Calculated properties

r²SCAN predicts that YFeScCrN4 (Imma) has a formation enthalpy of -1.14 eV atom⁻¹.
HSE gives RbLaReTcO6 (C2/m) a formation enthalpy of -2.09 eV atom⁻¹.
r²SCAN+rVV10 gives MgSn2Sb2 (magnesium tin antimonide) (R-3m) a formation enthalpy of -0.14 eV atom⁻¹.
r²SCAN+U gives V2WO7 (vanadium tungsten oxide) (Cm) a formation enthalpy of -2.32 eV atom⁻¹.
r²SCAN+rVV10 gives Si2Bi2Se (R-3m) a formation enthalpy of 0.18 eV atom⁻¹.
r²SCAN predicts that Ni4Si3 (nickel silicide) (Pnma) has a formation enthalpy of -0.47 eV atom⁻¹.
r²SCAN predicts that Nb2C (niobium carbide) (P-3m1) (NM calculation) has a formation enthalpy of -0.58 eV atom⁻¹. Experiment gives Nb2C (phase not stated) a formation enthalpy of -45.4 kcal/mol, or -0.656 eV/atom (298 K).
r²SCAN+U gives CoFe3Rh2O9 (P63/mcm) a formation enthalpy of -1.32 eV atom⁻¹.
r²SCAN predicts that Cr2GaGe (chromium gallium germanide) (I4/mmm) has a formation enthalpy of 0.03 eV atom⁻¹.
r²SCAN gives Ca3RuInP4 (calcium ruthenium indium phosphide) (P2/m) a formation enthalpy of -0.94 eV atom⁻¹.
r²SCAN-L gives Ba2Pd3Ge (barium palladium germanide) (R-3m) a formation enthalpy of -0.57 eV atom⁻¹.
r²SCAN+U gives Ru2WO6 (ruthenium tungsten oxide) (P21/c) a formation enthalpy of -1.48 eV atom⁻¹.
r²SCAN gives Ba2Sr2Mn2TaSbO11F (I41) a formation enthalpy of -2.80 eV atom⁻¹.
r²SCAN+U+rVV10 predicts that Sr3Co2O5(OH)2·2H2O (C2) has a formation enthalpy of -1.75 eV atom⁻¹.
GGA-PBEsol gives Sc3Zr3OsSb2 (P-62m) a formation enthalpy of -0.63 eV atom⁻¹.
r²SCAN predicts that the Ta-Mn-Co compound Ta2Mn3Co (P63/mmc) has a formation enthalpy of -0.13 eV atom⁻¹.
r²SCAN predicts that Ag3AlGe2 (silver aluminum germanide) (Imma) has a formation enthalpy of 0.01 eV atom⁻¹.
r²SCAN gives Cs2KOsO6 (cesium potassium osmium oxide) (P-421m) a formation enthalpy of -1.45 eV atom⁻¹.
r²SCAN+rVV10 gives CoMn2S3 (cobalt manganese sulfide) (I-42d) a formation enthalpy of -0.89 eV atom⁻¹.
r²SCAN gives VSi19CN29H10 (P1) a formation enthalpy of -1.00 eV atom⁻¹.
r²SCAN predicts that the Co-Be compound CoBe2 (P6/mmm) has a formation enthalpy of -0.20 eV atom⁻¹.
r²SCAN predicts that YNiRuIrPdZn (P4/nmm) has a formation enthalpy of -0.23 eV atom⁻¹.
r²SCAN gives Lu3InC (lutetium indium carbide) (P63/mmc) a formation enthalpy of -0.61 eV atom⁻¹.
r²SCAN predicts that BaPrZnSbO6 (Pc) has a formation enthalpy of -2.49 eV atom⁻¹.
r²SCAN predicts that Li3Te2 (lithium telluride) (P6/mmm) has a formation enthalpy of -0.89 eV atom⁻¹.
r²SCAN+rVV10 predicts that Zn3SnSe5 (P3m1) has a formation enthalpy of -0.68 eV atom⁻¹.
r²SCAN+rVV10 predicts that Cs2ErGaBr6 (cesium erbium gallium bromide) (P21/c) has a formation enthalpy of -1.82 eV atom⁻¹.
r²SCAN predicts that Cu3Zn3In (P21/m) has a formation enthalpy of -0.08 eV atom⁻¹.
r²SCAN+rVV10 predicts that Ru2Pd3Sb5 (ruthenium palladium antimonide) (P21/m) has a formation enthalpy of -0.33 eV atom⁻¹.
r²SCAN+rVV10 gives PtSe (platinum selenide) (R-3m) (NM calculation) a formation enthalpy of -0.32 eV atom⁻¹.
r²SCAN predicts that Ba2NiRuTe6 (barium nickel ruthenium telluride) (P-1) has a formation enthalpy of -0.83 eV atom⁻¹.
r²SCAN gives SrZrSi (strontium zirconium silicide) (Cmcm) a formation enthalpy of -0.41 eV atom⁻¹.